DFT results

H–P bond scission of PH* to H* + P* over the Al termination of Ni2Al3(10-11) / harmonic transition-state theory on r2SCAN+rVV10//rev-vdW-DF2 (remark: the same calculation in rev-vdW-DF2 missed its lab check on barriers) / base-10 logarithm of the forward reaction rate constant in s⁻¹ at 200 °C: 10.1 / base-10 logarithm of the forward reaction rate constant in s⁻¹ at 300 °C: 10.6 / base-10 logarithm of the forward reaction rate constant in s⁻¹ at 400 °C: 10.9 / log10 of the reverse rate coefficient in s⁻¹ per surface site at 300 °C, for unit coverages of the reacting species: 0.3
clean Ru(0001), band of the rock of CH3 bonded to Si (the lower in wavenumber of 2 such; 3 modes per cell) at the reacting site after the step SiMe3* → SiMe2* + Me* (earlier: SiMe3(NMe2) dissociates at its bond to NMe2), 1.0 nm² cell / r2SCAN+rVV10 (remark: such values missed their lab check in r2SCAN+rVV10; the product may have lower forms) / minimum harmonic wavenumber among the band's modes: 686 cm⁻¹ / position of the band's highest-lying mode in the harmonic approximation: 720 cm⁻¹
non-crystalline In-Ga oxide of metal composition In:Ga = 1:1, H atom (neighbours In at 1.90 Å (which has 4 O), In at 1.94 Å (4 O); nearest O at 2.52 and 2.60 Å) at an O vacancy holding two H (charge 0; as two H on metals; the missing O was bonded to 3 In and 1 Ga; nearest metals In at 1.9 Å, In at 2.1 Å, Ga at 2.4 Å, In at 2.5 Å and In at 3.9 Å) / DFT-r2SCAN (remark: such values missed their lab check, which had only other elements; a learned potential made the glass) / C_Q(²H): 0.047 MHz / EFG asymmetry parameter η: 0.26
HfBr4(g) + 4 SiH2Cl2(g) → HfSi2(s) + 2 SiBr2(g) + 8 HCl(g) / RPBE//rev-vdW-DF2 (remark: this method missed its lab check, putting depositions too far uphill) / ΔE_elec of reaction: 9.35 eV / Gibbs free energy change at 200 °C for gaseous reactants and products each at 1 bar: 6.06 eV / Gibbs free energy change at 300 °C for gaseous reactants and products each at 1 bar: 5.42 eV / Gibbs free energy change at 400 °C for gaseous reactants and products each at 1 bar: 4.77 eV
pre-reactive complex for the protonolysis reaction Zr(NH2)Cl3 + NH3 → Zr(NH2)2Cl2 + HCl in the gas phase, singlet / ωB97X-D3(BJ) / molar entropy at 298 K and 1 bar referenced to the isolated reactants: -164.6 J/(mol K) / Hirshfeld charge of the first reactant fragment: -0.26 e
amorphous oxide with a metal composition of In:Ga:Zn = 1:2:1, O atom (bonded to 1 In and 2 Ga; 3.83 Å from the defect) at an O vacancy holding two H (charge +2; as one H on metal and a hydroxyl; the missing O was bonded to 2 Ga and 1 Zn; nearest metals Ga at 1.6 Å, Zn at 2.7 Å, Ga at 2.8 Å, Ga at 2.8 Å and Ga at 3.1 Å) / LAK on r2SCAN geometries (remark: such values missed their lab check; a learned potential made the glass; the sign means little, as η is near 1) / ¹⁷O quadrupole coupling C_Q (eQV_zz/h): -4.10 MHz
polar orthorhombic ZrO2 (space group Pca2_1) with 3.12% of the cations replaced by Al and 1.56% of the anions replaced by Cl, stress-free, one quasi-random Zr31AlO63Cl cell, single domain, axis 1 the long one and 3 along the polarization as counted from fluorite / DFT (LDA) (remark: not checked against measurements) / elastic constant C11: 374 GPa / elastic constant C22: 384 GPa / elastic constant C33: 368 GPa / elastic constant C23: 129 GPa / elastic constant C13: 117 GPa / elastic constant C12: 153 GPa
In on the As site near the interface of HfO2 on In-terminated InAs(001), 8.2 Å into the InAs from interface 1, the upper cation-terminated (001) face of InAs against HfO2, at a site bonded to 4 In / DFT-HSE06 (remark: one site in one model; this method missed its lab check) / effective correlation energy U_eff at charge state 0: 0.35 eV / effective correlation energy U_eff at charge state -1: 0.30 eV